Calculated properties

[ωB97X-D3(BJ)] gaseous InMe2(iPr)⁻, doublet, anion of: isopropyldimethylindium: vibrational zero-point energy = 4.382 eV
[ωB97X-D3(BJ)] gaseous MoCp(OH)⁻, doublet, anion of: (cyclopentadienyl)(hydroxo)molybdenum: vibrational zero-point energy = 2.579 eV
[ωB97X-D3(BJ)] gaseous ZnMe(NCO)⁻, doublet, anion of: (isocyanato)(methyl)zinc: vibrational zero-point energy = 1.269 eV, ω_min (harmonic) = 36 1/cm, largest harmonic wavenumber = 3112 1/cm
[ωB97X-D3(BJ)] gaseous AlS⁺, triplet, cation of: aluminium monosulfide: vibrational zero-point energy = 0.030 eV, vibrational frequency (harmonic) = 487 1/cm
[ωB97X-D3(BJ)] gaseous [(CuI)2]⁺, doublet, cation of: copper monoiodide dimer: vibrational zero-point energy = 0.059 eV
[ωB97X-D3(BJ)] gaseous GeMe3(NH2), name: aminotrimethylgermane: vibrational zero-point energy = 3.695 eV
[ωB97X-D3(BJ)] gaseous SnHBr2⁻, singlet, anion of: dibromohydridotin: vibrational zero-point energy = 0.201 eV
[ωB97X-D3(BJ)] gaseous P(SH)⁻, doublet, anion of: (sulfanyl)phosphorus: vibrational zero-point energy = 0.239 eV
[ωB97X-D3(BJ)] gaseous BrF4⁻, singlet, anion of: bromine tetrafluoride: vibrational zero-point energy = 0.190 eV, ω_min (harmonic) = 171 1/cm, largest harmonic wavenumber = 538 1/cm
[ωB97X-D3(BJ)] gaseous GeClBr⁺, doublet, cation of: bromochlorogermylene: vibrational zero-point energy = 0.058 eV
[ωB97X-D3(BJ)] gaseous ZnEt(NH2), name: amido(ethyl)zinc: vibrational zero-point energy = 2.431 eV
[ωB97X-D3(BJ)] gaseous RuF3Cl⁺, doublet, cation of: chlorotrifluororuthenium (remark: a ground state's spin is unsure): vibrational zero-point energy = 0.223 eV, ω_min (harmonic) = 95 1/cm, largest harmonic wavenumber = 815 1/cm
[ωB97X-D3(BJ)] gaseous SiH(NH2), name: amidohydridosilicon: vibrational zero-point energy = 0.919 eV, ω_min (harmonic) = 585 1/cm, largest harmonic wavenumber = 3695 1/cm
[ωB97X-D3(BJ)] gaseous SeOF3⁻, singlet, anion of: trifluorooxoselenium: vibrational zero-point energy = 0.246 eV, ω_min (harmonic) = 181 1/cm, largest harmonic wavenumber = 1029 1/cm
[ωB97X-D3(BJ)] gaseous PtBr4⁺, quartet, cation of: platinum tetrabromide (remark: a ground state's spin is unsure): vibrational zero-point energy = 0.093 eV, ω_min (harmonic) = 43 1/cm, largest harmonic wavenumber = 299 1/cm
[ωB97X-D3(BJ)] gaseous BiH, name: bismuth monohydride: vibrational zero-point energy = 0.116 eV, vibrational frequency (harmonic) = 1863 1/cm